Calculated properties

Within HSE06 hybrid DFT, CuScSiTe4 (space group I-4) is found to have an E_f of -0.51 eV per atom.

Ga3SrZn2 (space group P6/mmm) was studied in r2SCAN meta-GGA, where its E_f equals -0.27 eV per atom.

Within r2SCAN meta-GGA, Eu2Ge6PdPt (space group Amm2) is found to have an E_f of -0.65 eV per atom.

N3NbVZr (space group P3m1) was studied in r2SCAN meta-GGA, where its E_f equals -1.35 eV per atom.